DFT results

Within r2SCAN+rVV10, Ba2GeSe2S2 [P21/m] is found to have a mean on site force constant (Ba) of 63 N/m, a mean on site force constant (Ge) of 253 N/m, a mean on site force constant (Se) of 88 N/m and a mean on site force constant (S) of 122 N/m. epsilon-iron oxyhydroxide [Pmn21, orthorhombic] (T = 600 K) was studied in r2SCAN+U, where its lattice thermal conductivity equals 6.2 W/(m K), its isotopically pure lattice thermal conductivity equals 6.2 W/(m K), its lattice thermal conductivity in 100 nm grains equals 4.9 W/(m K), its lattice thermal diffusivity equals 1.5 mm²/s, its isochoric heat capacity equals 3.98 MJ/(m³ K) and its heat capacity weighted anharmonic linewidth percent of frequency equals 4.3. Free carriers (electrons) in Sn2WO5 [P21/c, monoclinic] was studied in hybrid DFT (HSE06), where its Seebeck coefficient at 300 K (doping 1e+18 per cm³) equals -588 μV/K, its Seebeck coefficient at 300 K (doping 1e+19 per cm³) equals -390 μV/K, its Seebeck coefficient at 300 K (doping 1e+20 per cm³) equals -198 μV/K and its Seebeck coefficient at 300 K (doping 1e+21 per cm³) equals -44 μV/K. BaMn2O(PO4)2 [C2, monoclinic] was studied in r2SCAN+U, where its mean on site force constant (Ba) equals 81 N/m, its mean on site force constant (Mn) equals 303 N/m, its mean on site force constant (P) equals 978 N/m and its mean on site force constant (O) equals 320 N/m. B11 ZrAg was studied in DFT (r2SCAN), where its highest phonon frequency equals 218 cm-1, its mean phonon frequency equals 134 cm-1, its Debye temperature of the mean phonon frequency equals 256 K, its widest phonon gap equals 0 cm-1, its zero point energy equals 24.9 meV/atom and its isochoric specific heat at 298 K equals 0.241 J/(g K). Within r2SCAN+rVV10 and r2SCAN, CdInPS [R3m] is found to have a largest shear thickness coupling k2 of 1.2 %, a largest clamped film e31f of 0.20 C/m² and a largest harvesting figure of 0.4 GPa. Sr4Al6O12S [I-43m] was studied in DFT (r2SCAN), where its largest shear thickness coupling k2 equals 11.8 %, its largest clamped film e31f equals 0.73 C/m² and its largest harvesting figure equals 6.2 GPa. Within PBEsol+U, pyrochlore neodymium ruthenate is found to have an electronic permittivity of 7.52, an ionic permittivity of 12.8, a refractive index of 2.74, a birefringence of 0.000, a reflectance below the gap of 0.217 and an electronic polarisability of 22.6 Å³ per formula unit. C8H10K4O13 [C2, monoclinic] was studied in DFT (r2SCAN), where its powder d equals 0.17 pm/V, its largest d with pump and harmonic polarised alike equals 0.23 pm/V and its Miller ratio equals 0.069 pm/V. Y3Si6N11 [P4bm, tetragonal] was studied in DFT (r2SCAN) (remark: signs depend on the cell's orientation), where its piezoelectric strain coefficient (d15) equals -8.8 pC/N, its piezoelectric strain coefficient (d31) equals -0.6 pC/N and its piezoelectric strain coefficient (d33) equals -4.3 pC/N. Within r2SCAN+rVV10 and r2SCAN, As2SeS2 [P21/c, monoclinic] is found to have a mean longitudinal polar phonon of 26 meV. Within DFT (r2SCAN), BaCa2MgSi2O8 [P-3, trigonal] is found to have a band gap at 300 K in r2SCAN of 4.99 eV. LaNiIn [P-62m, hexagonal] was studied in DFT (r2SCAN), where its rms displacement along one axis at 298 K (La) equals 0.101 Å, its rms displacement along one axis at 298 K (Ni) equals 0.122 Å and its rms displacement along one axis at 298 K (In) equals 0.099 Å. ZnMoTeO6 [P21212, orthorhombic] was studied in DFT (r2SCAN), where its Frohlich mass (hole) equals 5.7 m_e and its Frohlich mass (electron) equals 2.0 m_e. Within HSE06 with spin–orbit coupling, free carriers (electrons) in GaSnF4 [C2/m, monoclinic] is found to have a highest power factor over relaxation time (300 K) of 11 ×10¹⁰ W/(m K² s), a highest power factor over relaxation time (600 K) of 31 ×10¹⁰ W/(m K² s) and a highest power factor over relaxation time (900 K) of 46 ×10¹⁰ W/(m K² s). BeAl2SiN4 [I-42m, tetragonal] (T = 600 K) was studied in DFT (r2SCAN), where its frequency below which heat is carried in 100 nm grains (50%) equals 231 cm-1 and its frequency below which heat is carried in 100 nm grains (90%) equals 442 cm-1.